Computed values

Q: What does rev-vdW-DF2 give for an ordered monolayer of the thiol C11H25NS (R-SH → RS* + ½ H2, R = 11-aminoundecyl) on clean Co(0001) (2-molecule cell, 5.44 molecules/nm²) (remark: this kind of calculation missed its lab check)?
A: The monolayer thickness d between the uppermost atoms of the uncoated substrate and of the molecules, neglecting H is 16.0 angstrom.

Task: estimate the rev-vdW-DF2 result for an ordered monolayer of the sulfonic acid C10H5F17O3S (R-SO3H → RSO3* + ½ H2, R = 1H,1H,2H,2H-perfluorodecyl) on bare Ta(110) (3.26 molecules per nm², 1 per cell) (remark: this kind of calculation missed its lab check).
Answer: monolayer thickness d between the uppermost atoms of the uncoated substrate and of the molecules, neglecting H 14.9 angstrom

Q: What does rev-vdW-DF2 give for an ordered monolayer of the phosphonic acid C7H9O3P (R-PO(OH)2 → RPO3H* + H*, R = benzyl, H* on a surface anion) on bare rutile TiO2(110) (2.61 molecules per nm², 1 per cell) (remark: this kind of calculation missed its lab check; sensitive to the slab's thickness)?
A: The monolayer thickness d between the uppermost atoms of the uncoated substrate and of the molecules, neglecting H is 5.6 angstrom.

Task: estimate the rev-vdW-DF2 result for an ordered monolayer of the alcohol C10H5F17O (R-OH → RO* + H*, R = 1H,1H,2H,2H-perfluorodecyl, H* on a surface anion) on bare m-ZrO2(-111) surface (3-molecule cell, 3.38 molecules/nm²) (remark: this kind of calculation missed its lab check; protons moved, so the layer isn't quite the equation's product).
Answer: monolayer thickness d between the uppermost atoms of the uncoated substrate and of the molecules, neglecting H 12.3 angstrom